Calculated properties

B2GP-PLYP-D3(BJ)//ωB97X-D3(BJ) run on the gas-phase dissociative electron attachment e⁻ + GeF(OH) → Ge(OH) + F⁻ (remark: not checked against measurements) finished: thermochemical threshold energy at 0 K = 2.30 eV
GGA-PBEsol run on amorphous SiO2 with 4.1 OH per nm², band of the symmetric Si-Cl stretch of Cl bonded to Si (one mode per cell) at the reacting site after the step O-H* + Si2Cl6 → O-Si(SiCl3)Cl2* + HCl (SiCl3 = trichlorosilyl), 1.5 nm² cell (remark: not checked against measurements; one small patch, and a learned potential made the glass; the product may have lower forms; less sure, as it couples to atoms that were held) finished: infrared intensity (per cell, field normal to the surface) = 15 km/mol
HSE06-D3(BJ)//r2SCAN+rVV10 run on ZnF2 bulk phase (space group P42/mnm), etch reaction ZnF2(s) + 2 NH3(g) → ZnF2(NH3)2(g) (remark: only r2SCAN+rVV10 has a lab check's verdict) finished: overall reaction energy per atom removed = 0.85 eV
r²SCAN run on interstitial F at the metastable form of the coincidence interface of Al-terminated θ-CuAl2(001) with Ta-terminated WC-type TaN(0001), 1.08 nm² of interface per solute atom, surface cell ratio 3:15, relative rotation 15°, residual TaN strain 0.1% / -3.7% (remark: not checked against measurements; an idealized interface, with no sites tried inside the TaN; the clean interface may be only metastable) finished: segregation energy from an interstitial site in bulk CuAl2 (negative if bound) (most stable site) = -0.84 eV
r2SCAN+rVV10 run on ZrO2 with the monoclinic P21/c structure, Bi acceptors on 12.5% of the cation sublattice, O-site vacancies (3.12%) providing charge compensation, fully relaxed, single Zr28Bi4O62 SQS (remark: the monoclinic phase is strongly distorted) finished: mean Born effective charge of Bi = 4.45 e, mean Born effective charge of Zr = 5.34 e, mean Born effective charge of O = -2.70 e
HSE06 + Boltzmann transport with a constant mean free path run on Ta2Se8I (space group I422), r2SCAN-relaxed structure (remark: the same calculation in r2SCAN missed its lab check; without dispersion, so weakly bound layers or chains may lie too far apart; this method found a gap on its coarse mesh, which may be false; the mean Hall coefficient's sign depends on the scattering that is assumed; may not be converged; so anisotropic that a polycrystal's value can lie far from the mean; numerically unsure, as it hardly conducts in one direction) finished: ordinary weak-field Hall coefficient at 295 K (negative if electron-like) (field along a) = 222 ×10⁻¹⁰ m³/C, ordinary weak-field Hall coefficient at 295 K (negative if electron-like) (field along c) = 1760 ×10⁻¹⁰ m³/C, ordinary weak-field Hall coefficient at 295 K (negative if electron-like) (averaged over directions) = 734 ×10⁻¹⁰ m³/C
DD-r2SCAN run on β-Si3N4 (space group P63/m), vacancy of Si, net spin 1 μB at charge -1 and 0 μB at charge -2 (remark: such values missed their lab check) finished: vertical emission energy if radiative (electron capture at charge -1) = 3.57 eV, vertical photoionization energy (electron release from charge -2) = 5.59 eV, vertical emission energy if radiative (hole capture at charge -2) = 1.36 eV, vertical photoionization energy (hole release from charge -1) = 3.38 eV
ωB97M-V without VV10//ωB97X-D3(BJ) run on gaseous MnMe(CO)2, name: dicarbonyl(methyl)manganese finished: dipole moment = 1.91 D
GGA-PBEsol run on WSi2 (tungsten silicide) (space group I4/mmm), Ge randomly substituted for Si, defect-to-lattice-site ratio 5.8:100, corresponding to 9% of the silicon positions finished: density = 10.2 g/cm³, volume change from the perfect crystal with as many sites (uncertain by 0.5 points or more) = 1.0 %
r2SCAN-D4/SMD//B3LYP-D4 run on cleavage of the Ge–Si bond by aqueous OH⁻ in the GeH(GeH3)(SiH3)-SiH3 cluster model of SiGe, reactants plus 3 explicit H2O, etchant conc. 1 M, direct non-adduct route (remark: this method missed its lab check) finished: Gibbs energy of the reactant complex relative to the separated reactants (25 °C) = 31.1 kJ/mol, Gibbs energy of the intermediate relative to the separated reactants (with the bond broken and a new group on the center, 25 °C) = 117.5 kJ/mol, Gibbs energy of the second transition state relative to the separated reactants (H transfer, 25 °C) = 114.0 kJ/mol, Gibbs energy of the product complex relative to the separated reactants (25 °C) = 35.9 kJ/mol
harmonic transition-state theory on RPBE//rev-vdW-DF2 run on the reaction BBr* → B* + Br* on W(110) finished: log10 of the forward rate constant in s⁻¹ (200 °C) = 7.7, log10 of the forward rate constant in s⁻¹ (300 °C) = 8.5, log10 of the forward rate constant in s⁻¹ (400 °C) = 9.0, log10 of the backward rate constant in s⁻¹ (300 °C, per site at unit coverages) = 4.5
ωB97X-D3(BJ) run on gaseous SiCl(OMe)3⁺, doublet, cation of: chlorotrimethoxysilane finished: zero-point energy = 3.493 eV